Simulation summary

formula  system  method  remark  absolute domain-to-domain energy difference of the defect [eV]
substitutional Y_Hf defect at the (010) 180° domain wall of Pca2_1 Hf₀.₅Zr₀.₅O₂  with the tetragonal pattern kept and the polar layers in register, cations ordered in planes that alternate along c, at -2% biaxial strain across the polar axis, charge -1, defect at (0, 0, 0) of the non-polar parent's cell, one defect per 53 Å² of wall  PBEsol on r2SCAN+rVV10 geometries  not checked against measurements; the periodic cell distorts the wall's potential step; uncorrected for its images' field, which can attract the wall  0.021
substitutional Y on the Hf site at the 90° head-to-tail (011) domain wall of orthorhombic Pca2_1 HfO₂  one defect of charge -1 per 74 Å² of twin boundary, at (0.5, 0.5, 0) in the nonpolar parent cell, b and c swapped across the boundary by (a,c,b)  PBEsol on r2SCAN+rVV10 geometries  not checked against measurements; the periodic cell distorts the wall's potential step; uncorrected for its images' field, which can attract the wall  0.022